{"formula": "BaSrHfPtO6", "sg": "Cm", "xc": "MS0", "average volume per atom [Å³/atom]": 13.3}
{"formula": "MgAl₂SiO₆", "sg": "R3̄", "xc": "r2SCAN+D3(BJ)", "electron effective mass [m₀]": 0.40}
{"formula": "ordered Ga₀.₄Al₀.₆N", "sg": "Imm2", "xc": "DFT (PBEsol)", "ε(0)": 9.2}
{"formula": "Pb₂Ge₃C", "sg": "Imm2", "xc": "HSE06 hybrid DFT", "average volume per atom [Å³/atom]": 23.7}
{"formula": "In4NPAs2", "sg": "P-42m", "xc": "DFT-LDA", "C33 [GPa]": 102.2, "C44 [GPa]": 36.36, "Poisson's ratio (Hill)": 0.329, "Vickers hardness (empirical model) [GPa]": 4.374, "longitudinal sound speed in the polycrystalline material [km/s]": 4.427, "transverse wave speed cT in a polycrystalline solid [km/s]": 2.233}
{"formula": "TiTaNb₄N₆", "sg": "P6̄m2", "xc": "PET-MAD-S 1.6 (machine-learned potential)", "GH [GPa]": 186.3, "VRH Young's modulus [GPa]": 446.0, "C11 [GPa]": 500.2, "C12 [GPa]": 161.5, "C13 [GPa]": 73.27, "C33 [GPa]": 593.2}
{"formula": "BeZn₃Se₃Te", "sg": "R3m", "xc": "r2SCAN meta-GGA", "ΔEf [eV atom⁻¹]": -0.72}
{"formula": "HfZr2SiC4", "sg": "P3m1", "case": "+0.75% biaxial strain in the (11-20) plane", "xc": "r2SCAN meta-GGA", "strain energy [meV per atom]": 1.408, "average in-plane stress (tensile positive) [GPa]": 2.042}